Ti2NbWCo8 (Pmm2) was studied in SevenNet-l3i5 (machine-learned potential), where its E_form equals -0.26 eV/atom.
Pt2GeSi (P4/mmm) (at 4 GPa) was studied in PBE, where its density of states within about 0.2 eV of the Fermi energy equals 0.502 states/eV per atom and its Fermi velocity averaged over the Fermi surface equals 6.431 10⁵ m/s.
Pt3Se2Te4 (Cm) was studied in r2SCAN+D3(BJ), where its E_form equals -0.42 eV/atom.
Within PBEsol, D019 Ti3Sn (P63/mmc) (+3% shear strain between [11-20] and [0001]) is found to have an average nearest-neighbour interatomic distance of 2.831 Å, a smallest first-neighbour distance of titanium of 2.807 Å and a maximum first-shell Ti–neighbour separation r_max of 2.969 Å.
FePdNiPt intermetallic (P4/mmm) (biaxial ε∥ = -2.4%, (001) plane) was studied in PBEsol, where its lattice constant a equals 3.685 Å, its cell parameter along the c axis equals 7.546 Å, its mass per unit volume equals 13.49 g/cc, its average nearest-neighbour interatomic distance equals 2.561 Å, its smallest first-neighbour distance of nickel equals 2.545 Å and its maximum first-shell Ni–neighbour separation r_max equals 2.605 Å.
tetragonal perovskite RuSrO3 (I4/mcm) (+2.4% uniaxial deformation along [100]) was studied in WC, where its total magnetic moment per atom equals 0.34 μ_B/atom. Experimentally, unstrained RuSrO3 (orthorhombic perovskite, Pnma) has a saturation moment per atom of 0.28 μB.
Ag2CoAl (P3m1) (at 2.5 GPa) was studied in PBEsol (remark: doubtful), where its Fermi velocity averaged over the Fermi surface equals 3.835 10⁵ m/s.
Within PBE, Sn6PbSi3 (Cm) (-3% uniaxial strain along [100]) is found to have a density of states within about 0.2 eV of the Fermi energy of 0.039 states/eV per atom.
Within Tersoff (force field), GeSi3 (P-4m2) (+2% biaxial strain in the (100) plane, other dimensions held) is found to have an energy relative to the unstrained structure of 11.05 meV/atom and a half-trace of the in-plane stress tensor (compression negative) of 4.105 GPa.
NaCl-type MgSe was studied in PBE, where its static k value equals 19.3.
Within PBEsol, TiTaMo intermetallic (Imma) is found to have an E_form of -0.06 eV/atom.
Within PET-OMat-S (machine-learned potential), scandium gallium nitride (Sc2GaN3) (I4/mmm) is found to have a lowest ω_opt(Γ) (< 0 if imaginary) of -51.03 cm^-1.
ReVS3Te (P3m1) was studied in vdW-DF2, where its computed bandgap equals 0.00 eV.
Within PBE, Cr4MoN5 (R-3m) is found to have a DOS spin polarization near EF of 60.99 % and a maximum local spin moment of 2.601 μB.
LiZn intermetallic (R-3m) (pressurized to 3 GPa) was studied in PBEsol, where its density of states within about 0.2 eV of the Fermi energy equals 0.319 states/eV per atom and its Fermi velocity averaged over the Fermi surface equals 9.830 10⁵ m/s.
Within PBE+D3(BJ), Bi3SbTe6 (R3m) ((001) biaxial strain, ε∥ = +1%, ε⊥ = 0) is found to have an energy relative to the unstrained structure of 1.801 meV/atom and a half-trace of the in-plane stress tensor (compression negative) of 0.887 GPa.
cubic Rb2SiF6 (Fm-3m) was studied in PBE (remark: doubtful), where its lowest ω_opt(Γ) (< 0 if imaginary) equals 52.89 cm^-1.
Within HSE06@PBE, indium gallium aluminum oxide (InGa2AlO6) (R3) (+0.5% uniaxial deformation along [1-100]) is found to have a computed lowest direct band-gap energy E_dir of 4.530 eV.
Within r2SCAN+D3(BJ), Ga5P3As2 (R3m) is found to have an E_form of -0.48 eV/atom.
Within HSE06@PBE, ZrSi2N4 (R3m) ((0001) biaxial strain, ε∥ = +3.6%, ε⊥ = 0) is found to have a computed bandgap of 3.11 eV.
tungsten molybdenum oxide (W3MoO12) (I4mm) (pressurized to 12 GPa) was studied in PBEsol (remark: doubtful), where its direction-averaged hole mass mh (harmonic mean) equals 1.603 m0.
Within vdW-DF-cx, aluminum telluride (Al2Te3) (Cc) is found to have an E_form of -0.42 eV/atom. When Al2Te3 (phase not stated) is measured, the formation enthalpy is -318.8 kJ/mol (298 K).
Within PBEsol, titanium tungsten carbide (Ti3W3C5) (Cm) (biaxial ε∥ = +0.8%, (001) plane) is found to have a maximum first-shell C–neighbour separation r_max of 2.201 Å and a perpendicular strain ε⊥ along the (001) normal of -0.526 %.
Within HSE06, TiPbCaSrO6 (I-4) ((001) biaxial strain, ε∥ = -2.25%, ε⊥ = 0) is found to have a computed lowest direct band-gap energy E_dir of 3.380 eV.